Calculated properties

r2SCAN meta-GGA predicts that Pa4H15 [I-43d, No. 220] has a plasma energy ħω_p of 0.59 eV, an RMS Fermi velocity of 0.77 ×10⁵ m/s, a figure of merit ρ_0λ of 128 ×10⁻¹⁶ Ω m² and a transport spin polarisation of 100 %.

r2SCAN meta-GGA gives Ba2NiPd3Sb4 [P-4m2, No. 115] a plasma energy ħω_p of 3.76 eV, an RMS Fermi velocity of 4.69 ×10⁵ m/s, a figure of merit ρ_0λ of 18.1 ×10⁻¹⁶ Ω m², an ω_p,min of 1.53 eV, a Drude plasma energy (maximum over directions) of 4.47 eV and a ρ_0λ along the best axis of 13.1 ×10⁻¹⁶ Ω m².

r²SCAN+U predicts that CaNiF4 [I4/mcm] has a distance between the nearest nickel and fluorine atoms of 1.95 Å and a distance between the nearest calcium and fluorine atoms of 2.33 Å.

r2SCAN meta-GGA predicts that YSc2Pd4Ga [R-3m] has an Y 4d PDOS at E_F (states/eV/Y atom) of 0.71, a Sc 3d PDOS at E_F (states/eV/Sc atom) of 0.82, a Pd 4d PDOS at E_F (states/eV/Pd atom) of 0.16, a Ga 4s PDOS at E_F (states/eV/Ga atom) of 0.10 and a Ga 4p PDOS at E_F (states/eV/Ga atom) of 0.41.